Calculated properties

Task: estimate the r2SCAN + spin-orbit coupling result for electrons in SrBiGaO5 [C2/c].
Answer: Seebeck coefficient at 600 K and a carrier concentration of 1e+18 cm⁻³ -462 uV/K, Seebeck coefficient at 600 K and a carrier concentration of 1e+19 cm⁻³ -268 uV/K and Seebeck coefficient at 600 K and a carrier concentration of 1e+20 cm⁻³ -105 uV/K

Task: estimate the r2SCAN and r2SCAN+rVV10 result for Ag3VTe4 [P-43m].
Answer: highest polar longitudinal optical phonon frequency 259 cm⁻¹

Task: estimate the r2SCAN+rVV10 result for Pd2Te3 [P-3m1].
Answer: Pd RMS displacement per axis at 0 K 0.040 Å and Te RMS displacement per axis at 0 K 0.039 Å

Q: What does r²SCAN give for SrGaIrO6 [P312] (remark: has imaginary modes; without LO-TO splitting)?
A: The highest-frequency Γ mode without LO–TO splitting is 742 cm⁻¹.

Q: What does r2SCAN+rVV10 give for Sn3TeSe8 [R-3m] (at 300 K)?
A: The cutoff frequency for 50% of the phonon heat transport in 100 nm grains is 44 cm⁻¹ and the cutoff frequency for 90% of the phonon heat transport in 100 nm grains is 106 cm⁻¹.

Task: estimate the r2SCAN and r2SCAN+rVV10 result for UH4C8O6 [P-1].
Answer: highest polar longitudinal optical phonon frequency 3203 cm⁻¹

Q: What does r²SCAN give for MgHgS2 [P-4m2]?
A: The electron polaron coupling constant α is 0.989, the stabilisation energy of the electron polaron is 26 meV, the electron polaron effective mass is 0.22 m0, the Fröhlich polaron coupling constant for holes is 2.04, the polaronic binding energy of a hole is 55 meV and the h⁺ polaron eff. mass is 1.4 m0.

Q: What does r²SCAN give for sodium trititanate [P21/m]?
A: The centre of the most intense infrared absorption band is 432 cm⁻¹, the intensity of the strongest infrared line is 3518 km/mol, the summed IR intensity ΣI_IR is 15030 km/mol and the highest polar longitudinal optical phonon frequency is 955 cm⁻¹.

Task: estimate the r²SCAN result for Cu2InGaSe4 [I-4].
Answer: Cu RMS displacement per axis at 298 K 0.132 Å, In RMS displacement per axis at 298 K 0.108 Å, Ga RMS displacement per axis at 298 K 0.102 Å and Se RMS displacement per axis at 298 K 0.100 Å

Q: What does r²SCAN give for rosiaite-type lead metaantimonate (at 600 K)?
A: The lattice thermal conductivity along the a axis is 3.5 W m-1 K-1, the LTC along the b-axis is 3.5 W m-1 K-1 and the c-axis lattice thermal conductivity is 1.4 W m-1 K-1.

Task: estimate the r2SCAN+rVV10 result for RbLi2(NH2)3 [Cmcm].
Answer: cell volume per atom 10.0 Å^3/atom

Task: estimate the r2SCAN + spin-orbit coupling result for electrons as charge carriers in sulvanite-type copper vanadium telluride (remark: The undoped crystal's own electrons and holes change the coefficient by 10 μV/K or more up to 10¹⁹ per cm³ at 600 K and up to 10²⁰ at 900 K, and the second set's often at heavier doping and lower temperature too. Those values, of which some even have their sign reversed, hang on the gap, and on giving electrons and holes the same relaxation time. r2SCAN usually makes a gap too narrow. HSE06 gives these bands a gap of 1.00 eV).
Answer: (S²σ/τ)_max at T = 300 K 28 ×10¹⁰ W/(m K² s), (S²σ/τ)_max at T = 600 K 44 ×10¹⁰ W/(m K² s) and (S²σ/τ)_max at T = 900 K 52 ×10¹⁰ W/(m K² s)

Q: What does r²SCAN give for Na2Li2B2O5 [Cmcm] (at 300 K)?
A: The median group speed of heat-carrying modes in the direction of best heat conduction is 2.6 km/s and the median lifetime of heat-carrying phonons along the direction of highest thermal conductivity is 0.79 ps.

Q: What does r²SCAN give for Ca6GaN5 [P63/mcm]?
A: The electron polaron coupling constant α is 1.24, the stabilisation energy of the electron polaron is 70 meV, the electron polaron effective mass is 0.48 m0 and the average LO phonon energy is 56 meV.

Q: What does r²SCAN give for Zn3P2S8 [P-4n2]?
A: The largest thickness-shear coupling k² is 0.0 %, the thin-film piezo coefficient e31f (max.) is 0.00 C/m2 and the max. energy harvesting FoM is 0 GPa.

Q: What does HSE06 + spin-orbit coupling give for electrons as charge carriers in SrCaMgSbP [Cmc21]?
A: The Seebeck coefficient at 600 K and a carrier concentration of 1e+18 cm⁻³ is -491 uV/K, the Seebeck coefficient at 600 K and a carrier concentration of 1e+19 cm⁻³ is -296 uV/K, the Seebeck coefficient at 600 K and a carrier concentration of 1e+20 cm⁻³ is -129 uV/K and the Seebeck coefficient at 600 K and a carrier concentration of 1e+21 cm⁻³ is -51 uV/K.